{"formula": "BeGeAs2", "sg": "I-42d", "xc": "an optimally tuned hybrid (PBE-based)", "tuned amount of Fock exchange in the short range [%]": 25.4, "position variance ⟨r²⟩ − ⟨r⟩² of the tuning Wannier function [Å²]": 2.98}